Relaxed structures from a DFT study of AlH(CH3) adsorbed on Al-terminated θ-CuAl2(001) precovered with 1.1 iPr-amd per nm²

They can include metastable forms and reference structures, such as a clean host or a free molecule. Learned potentials proposed many of the starting structures, and made any amorphous part.

A slab (Al81C17Cu30H38N4), relaxed in rev-vdW-DF2 with the first 60 atoms held:
170
Lattice="13.5152 0 0 0 13.5152 0 0 0 25" pbc="T T F"
Al 2.275 0.068 6
Al 5.474 0.428 6
Al 13.447 2.275 6
Al 3.131 2.635 6
Al 7.681 2.771 6
Al 10.88 3.131 6
Al 5.338 4.978 6
Al 8.537 5.338 6
Al 13.087 5.474 6
Al 2.771 5.834 6
Al 10.744 7.681 6
Al 0.428 8.041 6
Al 4.978 8.177 6
Al 8.177 8.537 6
Al 2.635 10.384 6
Al 5.834 10.744 6
Al 10.384 10.88 6
Al 0.068 11.24 6
Al 8.041 13.087 6
Al 11.24 13.447 6
Cu 0 0 7.218
Cu 9.461 1.352 7.218
Cu 5.406 2.703 7.218
Cu 1.352 4.055 7.218
Cu 10.812 5.406 7.218
Cu 6.758 6.758 7.218
Cu 2.703 8.109 7.218
Cu 12.164 9.461 7.218
Cu 8.109 10.812 7.218
Cu 4.055 12.164 7.218
Al 3.987 0.924 8.435
Al 7.186 1.284 8.435
Al 11.736 1.419 8.435
Al 1.419 1.779 8.435
Al 9.393 3.627 8.435
Al 12.591 3.987 8.435
Al 3.627 4.122 8.435
Al 6.826 4.482 8.435
Al 1.284 6.33 8.435
Al 4.482 6.69 8.435
Al 9.033 6.826 8.435
Al 12.232 7.186 8.435
Al 6.69 9.033 8.435
Al 9.889 9.393 8.435
Al 0.924 9.529 8.435
Al 4.122 9.889 8.435
Al 12.096 11.736 8.435
Al 1.779 12.096 8.435
Al 6.33 12.232 8.435
Al 9.529 12.591 8.435
Cu 0 0 9.653
Cu 9.461 1.352 9.653
Cu 5.406 2.703 9.653
Cu 1.352 4.055 9.653
Cu 10.812 5.406 9.653
Cu 6.758 6.758 9.653
Cu 2.703 8.109 9.653
Cu 12.164 9.461 9.653
Cu 8.109 10.812 9.653
Cu 4.055 12.164 9.653
Al 10.941 3.096 10.731
Al 2.26 0.061 10.837
Al 5.487 0.438 10.76
Al 3.1 2.592 10.762
Al 5.339 4.977 10.821
Al 13.094 5.51 10.814
Al 2.775 5.826 10.833
Al 10.731 7.681 10.784
Al 4.98 8.228 10.778
Al 8.2 8.514 10.785
Al 2.592 10.422 10.794
Al 0.047 11.262 10.798
Al 11.248 13.417 10.787
Al 13.481 2.263 10.862
Al 7.673 2.799 10.864
Al 8.511 5.327 10.879
Al 0.422 8.069 10.874
Al 5.841 10.797 10.861
Al 10.397 10.88 10.886
Al 8.034 13.078 10.88
Cu 0.025 0.041 12.116
Cu 9.396 1.321 12.125
Cu 5.401 2.756 12.065
Cu 10.763 5.453 12.121
Cu 6.712 6.708 12.072
Cu 3.984 12.182 12.131
Cu 1.321 4.017 12.175
Cu 2.673 8.16 12.151
Cu 12.14 9.461 12.159
Cu 8.145 10.805 12.167
Al 3.884 1.024 12.969
Al 9.437 3.603 12.953
Al 12.481 3.894 12.989
Al 4.427 6.659 13.047
Al 6.653 8.937 13.049
Al 0.991 9.873 13.025
Al 4.217 9.899 13.048
Al 11.686 1.385 13.084
Al 3.61 4.124 13.066
Al 1.207 6.356 13.101
Al 12.231 7.179 13.119
Al 9.8 9.039 13.07
Al 12.14 11.774 13.124
Al 6.212 12.666 13.062
Al 9.674 12.646 13.207
Al 7.212 1.655 13.368
Al 1.338 1.791 13.395
Al 8.813 6.541 13.402
Al 1.802 12.453 13.448
Al 6.469 4.583 13.571
Al 7.789 11.206 14.564
N 7.259 3.034 14.802
C 8.486 3.916 14.766
N 7.991 5.347 14.794
H 8.975 12.501 14.797
H 0.145 3.351 15.172
H 2.848 11.07 15.183
N 1.138 1.578 15.336
N 1.977 12.911 15.345
H 4.778 1.935 15.524
H 6.453 7.568 15.543
H 9.908 2.552 15.663
H 10.426 4.247 15.661
C 9.556 3.586 15.802
H 4.644 12.595 15.778
H 2.388 3.956 15.853
C 1.566 0.494 16.004
H 6.861 0.484 15.977
C 0.574 2.776 16.017
H 4.819 3.662 15.954
H 5.588 6.08 15.995
H 9.027 7.701 15.988
C 2.655 11.768 16.024
C 5.219 2.671 16.22
C 6.744 2.65 16.165
C 7.763 5.934 16.166
C 6.454 6.715 16.242
C 7.663 10.538 16.426
H 12.217 1.773 16.491
H 6.886 9.77 16.545
H 0.781 10.79 16.525
H 8.366 1.224 16.57
C 7.27 1.284 16.618
C 1.629 3.713 16.613
H 9.893 6.258 16.565
C 8.939 6.802 16.62
C 4.052 12.094 16.561
H 8.624 10.116 16.758
H 4.569 11.156 16.82
C 12.892 2.518 16.94
H 7.101 3.4 16.887
H 9.223 3.688 16.851
H 1.148 4.656 16.917
H 7.679 5.1 16.878
C 1.772 10.953 16.976
H 12.328 3.456 17.054
H 2.236 9.966 17.133
H 7.419 11.386 17.087
H 4.873 2.422 17.237
H 6.309 7.115 17.258
C 1.559 0.491 17.516
H 2.148 3.301 17.491
H 4.059 12.733 17.456
H 6.958 1.079 17.654
H 8.791 7.136 17.659
H 0.608 0.073 17.877
H 1.665 1.497 17.925
H 13.169 2.179 17.946
H 2.363 13.391 17.921
H 1.635 11.416 17.962

A slab (Al81C17Cu30H38N4), relaxed in rev-vdW-DF2 with the first 60 atoms held:
170
Lattice="13.5152 0 0 0 13.5152 0 0 0 25" pbc="T T F"
Al 2.275 0.068 6
Al 5.474 0.428 6
Al 13.447 2.275 6
Al 3.131 2.635 6
Al 7.681 2.771 6
Al 10.88 3.131 6
Al 5.338 4.978 6
Al 8.537 5.338 6
Al 13.087 5.474 6
Al 2.771 5.834 6
Al 10.744 7.681 6
Al 0.428 8.041 6
Al 4.978 8.177 6
Al 8.177 8.537 6
Al 2.635 10.384 6
Al 5.834 10.744 6
Al 10.384 10.88 6
Al 0.068 11.24 6
Al 8.041 13.087 6
Al 11.24 13.447 6
Cu 0 0 7.218
Cu 9.461 1.352 7.218
Cu 5.406 2.703 7.218
Cu 1.352 4.055 7.218
Cu 10.812 5.406 7.218
Cu 6.758 6.758 7.218
Cu 2.703 8.109 7.218
Cu 12.164 9.461 7.218
Cu 8.109 10.812 7.218
Cu 4.055 12.164 7.218
Al 3.987 0.924 8.435
Al 7.186 1.284 8.435
Al 11.736 1.419 8.435
Al 1.419 1.779 8.435
Al 9.393 3.627 8.435
Al 12.591 3.987 8.435
Al 3.627 4.122 8.435
Al 6.826 4.482 8.435
Al 1.284 6.33 8.435
Al 4.482 6.69 8.435
Al 9.033 6.826 8.435
Al 12.232 7.186 8.435
Al 6.69 9.033 8.435
Al 9.889 9.393 8.435
Al 0.924 9.529 8.435
Al 4.122 9.889 8.435
Al 12.096 11.736 8.435
Al 1.779 12.096 8.435
Al 6.33 12.232 8.435
Al 9.529 12.591 8.435
Cu 0 0 9.653
Cu 9.461 1.352 9.653
Cu 5.406 2.703 9.653
Cu 1.352 4.055 9.653
Cu 10.812 5.406 9.653
Cu 6.758 6.758 9.653
Cu 2.703 8.109 9.653
Cu 12.164 9.461 9.653
Cu 8.109 10.812 9.653
Cu 4.055 12.164 9.653
Al 2.274 0.084 10.786
Al 5.512 0.427 10.774
Al 13.395 2.278 10.773
Al 3.119 2.642 10.834
Al 7.666 2.789 10.789
Al 5.302 4.982 10.772
Al 8.52 5.311 10.818
Al 13.097 5.42 10.832
Al 2.764 5.811 10.841
Al 0.435 7.981 10.752
Al 4.982 8.183 10.811
Al 8.211 8.55 10.803
Al 2.615 10.378 10.806
Al 5.836 10.718 10.81
Al 10.389 10.909 10.764
Al 0.076 11.227 10.81
Al 11.216 13.445 10.838
Al 10.866 3.123 10.9
Al 10.759 7.67 10.864
Al 8.062 13.1 10.856
Cu 9.458 1.338 12.138
Cu 5.328 2.736 12.12
Cu 1.372 4.025 12.131
Cu 10.793 5.394 12.141
Cu 6.78 6.773 12.107
Cu 2.685 8.049 12.138
Cu 12.197 9.387 12.126
Cu 4.042 12.129 12.108
Cu 13.446 13.497 12.127
Cu 8.125 10.872 12.151
Al 3.922 0.89 13.014
Al 1.43 1.705 13.034
Al 4.492 6.528 12.97
Al 12.655 7.069 13.009
Al 0.969 9.591 13.039
Al 11.924 11.686 12.973
Al 6.319 12.38 12.993
Al 7.144 1.359 13.093
Al 12.652 3.654 13.094
Al 6.804 4.479 13.067
Al 9.033 6.936 13.08
Al 6.678 9.058 13.089
Al 9.901 9.428 13.101
Al 4.168 9.836 13.07
Al 1.762 12.091 13.087
Al 9.247 3.539 13.201
Al 11.563 1.088 13.43
Al 3.564 4.01 13.362
Al 9.438 12.651 13.369
Al 1.624 6.103 13.468
Al 10.999 5.116 14.563
H 9.981 3.667 14.777
H 4.635 2.418 15.113
H 1.448 7.911 15.13
H 7.647 11.91 15.122
H 13.286 1.408 15.201
N 11.394 0.645 15.327
N 3.417 4.042 15.315
N 2.167 6.014 15.348
N 9.393 12.95 15.307
H 0.046 12.585 15.77
C 10.363 0.07 15.979
C 12.655 1.025 16.03
C 4.212 2.969 15.976
C 2.86 5.059 15.993
C 1.767 7.297 15.999
H 3.804 8.069 15.984
C 8.251 12.269 15.98
H 2.553 1.581 16.058
H 9.27 10.353 16.069
H 7.083 0.569 16.151
H 5.945 4.268 16.239
C 10.637 6.008 16.302
H 10.871 7.083 16.273
H 13.265 6.602 16.361
H 9.565 5.895 16.533
H 11.875 2.97 16.62
C 2.91 8.103 16.625
C 13.421 13.329 16.571
C 3.361 1.934 16.718
H 2.597 9.156 16.703
C 8.641 10.982 16.718
H 6.166 2.605 16.819
C 5.446 3.437 16.762
C 7.297 13.186 16.752
H 0.902 0.129 16.919
C 0.513 7.203 16.871
H 6.344 12.657 16.911
H 3.986 1.064 16.978
C 12.569 2.208 17.005
H 0.101 8.214 17.023
H 7.729 10.411 16.955
H 0.049 2.675 17.085
H 11.211 5.548 17.122
H 12.919 12.829 17.412
C 10.282 0.208 17.482
C 3.06 5.166 17.486
H 2.911 2.311 17.648
H 3.185 7.766 17.633
H 9.895 1.212 17.721
H 4.015 5.665 17.706
H 9.185 11.149 17.658
H 7.671 13.503 17.734
H 5.226 3.749 17.791
H 0.691 6.768 17.865
H 9.622 12.987 17.935
H 11.262 0.115 17.953
H 12.252 1.926 18.018
H 3.087 4.179 17.953
H 2.26 5.739 17.955

A slab (Al81C17Cu30H38N4), relaxed in rev-vdW-DF2 with the first 60 atoms held:
170
Lattice="13.5152 0 0 0 13.5152 0 0 0 25" pbc="T T F"
Al 2.275 0.068 6
Al 5.474 0.428 6
Al 13.447 2.275 6
Al 3.131 2.635 6
Al 7.681 2.771 6
Al 10.88 3.131 6
Al 5.338 4.978 6
Al 8.537 5.338 6
Al 13.087 5.474 6
Al 2.771 5.834 6
Al 10.744 7.681 6
Al 0.428 8.041 6
Al 4.978 8.177 6
Al 8.177 8.537 6
Al 2.635 10.384 6
Al 5.834 10.744 6
Al 10.384 10.88 6
Al 0.068 11.24 6
Al 8.041 13.087 6
Al 11.24 13.447 6
Cu 0 0 7.218
Cu 9.461 1.352 7.218
Cu 5.406 2.703 7.218
Cu 1.352 4.055 7.218
Cu 10.812 5.406 7.218
Cu 6.758 6.758 7.218
Cu 2.703 8.109 7.218
Cu 12.164 9.461 7.218
Cu 8.109 10.812 7.218
Cu 4.055 12.164 7.218
Al 3.987 0.924 8.435
Al 7.186 1.284 8.435
Al 11.736 1.419 8.435
Al 1.419 1.779 8.435
Al 9.393 3.627 8.435
Al 12.591 3.987 8.435
Al 3.627 4.122 8.435
Al 6.826 4.482 8.435
Al 1.284 6.33 8.435
Al 4.482 6.69 8.435
Al 9.033 6.826 8.435
Al 12.232 7.186 8.435
Al 6.69 9.033 8.435
Al 9.889 9.393 8.435
Al 0.924 9.529 8.435
Al 4.122 9.889 8.435
Al 12.096 11.736 8.435
Al 1.779 12.096 8.435
Al 6.33 12.232 8.435
Al 9.529 12.591 8.435
Cu 0 0 9.653
Cu 9.461 1.352 9.653
Cu 5.406 2.703 9.653
Cu 1.352 4.055 9.653
Cu 10.812 5.406 9.653
Cu 6.758 6.758 9.653
Cu 2.703 8.109 9.653
Cu 12.164 9.461 9.653
Cu 8.109 10.812 9.653
Cu 4.055 12.164 9.653
Al 5.509 0.414 10.777
Al 3.104 2.572 10.764
Al 7.685 2.758 10.835
Al 10.907 3.107 10.776
Al 5.312 4.96 10.816
Al 13.101 5.512 10.812
Al 2.752 5.811 10.806
Al 10.736 7.712 10.785
Al 4.985 8.209 10.827
Al 8.199 8.55 10.815
Al 2.602 10.408 10.771
Al 5.839 10.749 10.809
Al 10.382 10.908 10.783
Al 0.062 11.273 10.82
Al 8.042 13.096 10.839
Al 11.222 13.432 10.773
Al 2.246 0.056 10.855
Al 13.457 2.25 10.855
Al 8.529 5.331 10.869
Al 0.424 8.073 10.863
Cu 13.504 0.004 12.137
Cu 9.423 1.329 12.106
Cu 5.46 2.641 12.133
Cu 10.81 5.436 12.121
Cu 6.752 6.783 12.125
Cu 2.672 8.142 12.136
Cu 12.19 9.535 12.137
Cu 8.137 10.874 12.134
Cu 3.993 12.162 12.127
Cu 1.325 3.988 12.161
Al 3.882 0.977 12.985
Al 12.501 3.872 13
Al 4.311 6.528 13.02
Al 9.897 9.369 13.03
Al 1.026 9.866 13.018
Al 4.2 9.878 13.045
Al 11.791 11.867 13.017
Al 6.306 12.369 12.983
Al 11.665 1.372 13.1
Al 9.438 3.604 13.069
Al 3.609 3.994 13.1
Al 6.887 4.381 13.065
Al 1.201 6.334 13.082
Al 12.24 7.237 13.102
Al 6.724 9.111 13.136
Al 9.14 6.883 13.209
Al 7.264 1.354 13.384
Al 1.323 1.762 13.384
Al 1.807 12.428 13.442
Al 9.247 12.771 13.451
Al 6.808 6.588 14.581
H 8.551 6.461 14.819
H 0.242 3.373 15.145
H 6.485 3.091 15.182
H 2.787 11.016 15.191
H 9.655 11.048 15.155
N 7.473 1.309 15.334
N 1.121 1.542 15.326
N 1.944 12.87 15.344
N 8.75 12.869 15.349
H 4.598 12.494 15.829
C 8.03 0.282 15.999
C 1.515 0.449 15.999
C 6.803 2.445 16.025
C 0.585 2.758 16
H 2.488 3.804 15.971
C 9.284 11.646 16.014
C 2.586 11.712 16.032
H 4.845 1.5 16.092
H 7.343 10.663 16.061
H 8.626 3.605 16.194
H 5.194 7.731 16.243
H 12.141 1.869 16.319
H 11.272 12.478 16.253
C 6.038 7.032 16.358
H 0.684 10.77 16.494
C 3.977 12.014 16.602
C 5.486 2.119 16.741
C 1.656 3.627 16.671
H 8.676 9.713 16.748
C 8.252 10.727 16.68
C 12.835 2.547 16.841
C 7.767 3.328 16.825
H 4.949 3.061 16.935
H 1.22 4.606 16.925
H 5.665 6.13 16.868
H 4.464 11.066 16.885
C 10.543 11.907 16.85
H 12.324 3.515 16.96
H 6.798 7.508 16.998
C 1.673 10.902 16.96
H 7.254 4.257 17.119
H 2.111 9.902 17.104
H 11.006 10.945 17.123
C 7.757 0.113 17.476
C 1.44 0.424 17.509
H 3.968 12.664 17.489
H 2.073 3.196 17.592
H 6.827 13.051 17.604
H 5.609 1.602 17.703
H 8.153 2.859 17.74
H 7.967 11.035 17.695
H 13.028 2.148 17.845
H 10.351 12.462 17.779
H 0.486 13.486 17.818
H 1.496 1.423 17.939
H 2.244 13.341 17.941
H 7.622 1.071 17.978
H 1.535 11.349 17.953
H 8.559 13.089 17.982

A slab (Al81C17Cu30H38N4), relaxed in rev-vdW-DF2 with the first 60 atoms held:
170
Lattice="13.5152 0 0 0 13.5152 0 0 0 25" pbc="T T F"
Al 2.275 0.068 6
Al 5.474 0.428 6
Al 13.447 2.275 6
Al 3.131 2.635 6
Al 7.681 2.771 6
Al 10.88 3.131 6
Al 5.338 4.978 6
Al 8.537 5.338 6
Al 13.087 5.474 6
Al 2.771 5.834 6
Al 10.744 7.681 6
Al 0.428 8.041 6
Al 4.978 8.177 6
Al 8.177 8.537 6
Al 2.635 10.384 6
Al 5.834 10.744 6
Al 10.384 10.88 6
Al 0.068 11.24 6
Al 8.041 13.087 6
Al 11.24 13.447 6
Cu 0 0 7.218
Cu 9.461 1.352 7.218
Cu 5.406 2.703 7.218
Cu 1.352 4.055 7.218
Cu 10.812 5.406 7.218
Cu 6.758 6.758 7.218
Cu 2.703 8.109 7.218
Cu 12.164 9.461 7.218
Cu 8.109 10.812 7.218
Cu 4.055 12.164 7.218
Al 3.987 0.924 8.435
Al 7.186 1.284 8.435
Al 11.736 1.419 8.435
Al 1.419 1.779 8.435
Al 9.393 3.627 8.435
Al 12.591 3.987 8.435
Al 3.627 4.122 8.435
Al 6.826 4.482 8.435
Al 1.284 6.33 8.435
Al 4.482 6.69 8.435
Al 9.033 6.826 8.435
Al 12.232 7.186 8.435
Al 6.69 9.033 8.435
Al 9.889 9.393 8.435
Al 0.924 9.529 8.435
Al 4.122 9.889 8.435
Al 12.096 11.736 8.435
Al 1.779 12.096 8.435
Al 6.33 12.232 8.435
Al 9.529 12.591 8.435
Cu 0 0 9.653
Cu 9.461 1.352 9.653
Cu 5.406 2.703 9.653
Cu 1.352 4.055 9.653
Cu 10.812 5.406 9.653
Cu 6.758 6.758 9.653
Cu 2.703 8.109 9.653
Cu 12.164 9.461 9.653
Cu 8.109 10.812 9.653
Cu 4.055 12.164 9.653
Al 5.508 0.414 10.777
Al 3.104 2.572 10.765
Al 7.685 2.757 10.836
Al 10.908 3.107 10.775
Al 5.312 4.96 10.815
Al 13.101 5.512 10.812
Al 2.752 5.811 10.806
Al 10.736 7.713 10.785
Al 4.985 8.21 10.827
Al 8.199 8.551 10.815
Al 2.602 10.408 10.771
Al 5.839 10.75 10.81
Al 10.381 10.908 10.783
Al 0.062 11.273 10.82
Al 8.041 13.096 10.84
Al 11.222 13.431 10.773
Al 2.246 0.056 10.855
Al 13.457 2.251 10.854
Al 8.529 5.33 10.868
Al 0.424 8.073 10.863
Cu 13.503 0.005 12.136
Cu 9.423 1.328 12.106
Cu 5.46 2.641 12.134
Cu 10.81 5.436 12.12
Cu 6.752 6.782 12.125
Cu 2.672 8.142 12.135
Cu 12.19 9.535 12.137
Cu 8.136 10.874 12.134
Cu 3.992 12.163 12.128
Cu 1.325 3.989 12.161
Al 3.883 0.977 12.987
Al 12.501 3.872 13
Al 4.311 6.528 13.02
Al 9.897 9.37 13.03
Al 1.027 9.866 13.017
Al 4.2 9.878 13.046
Al 11.792 11.867 13.017
Al 6.306 12.37 12.985
Al 11.666 1.372 13.1
Al 9.438 3.604 13.068
Al 3.609 3.994 13.1
Al 6.889 4.382 13.063
Al 1.201 6.335 13.082
Al 12.24 7.237 13.101
Al 6.725 9.111 13.138
Al 9.141 6.883 13.209
Al 7.265 1.354 13.385
Al 1.323 1.763 13.382
Al 1.805 12.429 13.441
Al 9.249 12.77 13.451
Al 6.809 6.591 14.58
H 8.553 6.462 14.818
H 0.281 3.399 15.14
H 6.5 3.097 15.185
H 2.787 11.024 15.195
H 9.636 11.037 15.15
N 7.482 1.312 15.335
N 1.115 1.547 15.324
N 1.927 12.87 15.343
N 8.75 12.866 15.348
H 4.575 12.507 15.866
C 8.036 0.283 16
C 1.493 0.449 15.997
C 6.821 2.452 16.028
C 0.602 2.773 15.997
H 2.53 3.773 15.982
C 9.275 11.638 16.012
C 2.565 11.714 16.036
H 4.86 1.513 16.108
H 7.323 10.676 16.065
H 8.647 3.608 16.183
H 11.27 12.453 16.247
H 12.136 1.93 16.303
H 5.195 7.72 16.251
C 6.039 7.021 16.36
H 0.665 10.749 16.454
C 3.944 12.024 16.63
C 1.691 3.612 16.677
H 8.648 9.711 16.746
C 8.235 10.73 16.68
C 5.506 2.131 16.752
C 12.842 2.593 16.829
C 7.792 3.333 16.821
C 10.538 11.885 16.844
H 4.974 3.076 16.947
H 12.352 3.573 16.942
H 1.278 4.599 16.938
H 5.667 6.115 16.863
C 1.642 10.891 16.942
H 4.432 11.081 16.924
H 6.799 7.492 17.004
H 7.283 4.262 17.118
H 2.087 9.895 17.094
H 10.994 10.919 17.112
C 7.77 0.118 17.479
C 1.388 0.415 17.505
H 3.917 12.678 17.515
H 2.095 3.163 17.597
H 6.835 13.066 17.613
H 5.634 1.617 17.714
H 8.185 2.863 17.733
H 7.957 11.04 17.696
H 13.018 2.193 17.835
H 10.354 12.438 17.776
H 0.417 13.495 17.789
H 1.453 1.41 17.944
H 1.476 11.334 17.933
H 7.648 1.078 17.979
H 8.57 13.088 17.981
H 2.169 13.313 17.951
